Formula & Space group & Method & Result & observed \\
\hline
Cs$_3$NiF$_6$ & C2/m, No. 12 & r²SCAN+U & density 4.68 g/cm³; energy above competing phases 9 meV/atom & - \\
Sr$_2$Pd$_3$Hg & R$\bar{3}$m, No. 166 & r2SCAN meta-GGA & density 8.91 g/cm³; energy above competing phases 10 meV/atom; cohesive energy 3.35 eV/atom; states at Fermi level 0.28 per eV per atom & - \\
Tl2SnCl6 & Fm-3m & r2SCAN meta-GGA & density 4.88 g/cm³; cohesive energy 2.94 eV/atom & - \\
wolframite-type MnMoO$_4$ & P2/c, No. 13 & r²SCAN+rVV10 & density 5.39 g/cm³; cohesive energy 5.68 eV/atom & MnMoO4 (α, C2/m): density = 4.02 g/cm³ \\
CsMgPdF$_5$ & Imma, No. 74 & r²SCAN+rVV10 & density 4.74 g/cm³; energy above competing phases 19 meV/atom; cohesive energy 4.23 eV/atom & - \\
TlNi$_4$S$_4$ & Cmmm, No. 65 & DFT (PBE) & density 5.11 g/cm³; energy above competing phases 50 meV/atom; cohesive energy 4.03 eV/atom; states at Fermi level 1.04 per eV per atom & - \\
Er$_2$HgSb$_2$ & P4/nmm, No. 129 & r2SCAN meta-GGA & density 9.25 g/cm³; states at Fermi level 0.221 per eV per atom & - \\
AcMgTl & P63mc & DFT (PBE) & density 7.96 g/cm³; energy above competing phases 28 meV/atom; cohesive energy 2.71 eV/atom; states at Fermi level 0.17 per eV per atom & - \\
MnSbF$_8$ & P2$_1$, No. 4 & r²SCAN+U+rVV10 & density 3.73 g/cm³; energy above competing phases 34 meV/atom & - \\
LiZn2InSe4 & I-42m & r2SCAN meta-GGA & density 4.86 g/cm³; energy above competing phases 8 meV/atom; cohesive energy 3.07 eV/atom & - \\
Rb$_5$K$_2$Te$_3$ & I4/mmm, No. 139 & r²SCAN+rVV10 & density 2.81 g/cm³; cohesive energy 2.40 eV/atom; states at Fermi level 0.088 per eV per atom & - \\
CsRb$_2$YF$_6$ & P$\bar{3}$1c, No. 163 & r2SCAN meta-GGA & density 3.41 g/cm³; energy above competing phases 30 meV/atom; cohesive energy 4.69 eV/atom & - \\
NaLuCl$_4$ & P2/c, No. 13 & DFT (PBE) & density 3.36 g/cm³; energy above competing phases 4 meV/atom; cohesive energy 3.97 eV/atom & - \\
SrFeO$_4$ & I4$_1$/a, No. 88 & r2SCAN meta-GGA & density 4.18 g/cm³; energy above competing phases 69 meV/atom; cohesive energy 4.81 eV/atom & - \\
ThAsTe & P4/nmm, No. 129 & DFT (PBE) & density 8.70 g/cm³; energy above competing phases 17 meV/atom; cohesive energy 5.06 eV/atom; states at Fermi level 0.23 per eV per atom & - \\
Cs$_2$InH$_3$ & P6$_3$mc, No. 186 & r2SCAN meta-GGA & density 3.67 g/cm³; energy above competing phases 14 meV/atom; cohesive energy 2.04 eV/atom & - \\
Sr2ErRh2 & Immm & r2SCAN meta-GGA & density 6.88 g/cm³; energy above competing phases 105 meV/atom; states at Fermi level 0.41 per eV per atom & - \\
BeS$_2$O$_7$ & P$\bar{4}$2$_1$m, No. 113 & r²SCAN+rVV10 & density 2.64 g/cm³; energy above competing phases 50 meV/atom; cohesive energy 4.62 eV/atom & - \\
LiIO3 & P63 & DFT (PBE) & density 4.29 g/cm³; energy above competing phases 14 meV/atom; cohesive energy 3.38 eV/atom & density = 4.5 g/cm³ (point group 6) \\
(CH$_3$OF)(HCl) & P2$_1$, No. 4 & r²SCAN+D4 & density 1.59 g/cm³ & - \\
Ca$_2$ZnMn$_3$N$_4$ & P3m1, No. 156 & r²SCAN+rVV10 & density 4.89 g/cm³; cohesive energy 4.29 eV/atom; states at Fermi level 0.005 per eV per atom & - \\
Sc$_4$NiTe$_2$ & I4/mcm, No. 140 & DFT (PBE) & density 5.09 g/cm³; energy above competing phases 60 meV/atom; cohesive energy 4.51 eV/atom; states at Fermi level 1.15 per eV per atom & - \\
RbBiO3 & Cmmm & r²SCAN+rVV10 & density 7.27 g/cm³; energy above competing phases 49 meV/atom; cohesive energy 3.65 eV/atom; states at Fermi level 0.18 per eV per atom & - \\
RbYTeS & P$\bar{3}$m1, No. 164 & r²SCAN+rVV10 & density 4.40 g/cm³; energy above competing phases 44 meV/atom; cohesive energy 4.57 eV/atom & - \\